Compound & Symmetry & Theory & Formation energy from the elements [eV per atom] \\
\hline
Ge5 Si4 Sn1 & Imm2, #44 & r2SCAN & 0.1 \\